With r2SCAN, we obtain for tetragonal Ge2SiSn [#115] (under biaxial strain of -1.5% in the (001) plane) a lattice parameter a of 4.049 Å, a length of lattice vector c of 5.922 Å, a theoretical density of 4.995 g/cm3, a nearest-neighbor distance averaged over all atoms of 2.468 Å, a shortest Si nearest-neighbour distance of 2.426 Å and a maximum distance from Si to its first-shell neighbors of 2.426 Å.
Calculations on rhombohedral Br6CdLi2Sn [#146] with MACE-MPA-0 (machine-learned potential) (remark: without LO-TO splitting) yield a top zone-centre optical mode of 216 cm-1.
With PBEsol, we obtain for orthorhombic AuBaSi [#51] a computed electronic band gap of 0.00 eV.
With r2SCAN, we obtain for tetragonal GaInLi2Se4 [#82] (+3% uniaxial deformation along [001], cell otherwise fixed) a computed electronic band gap of 2.31 eV.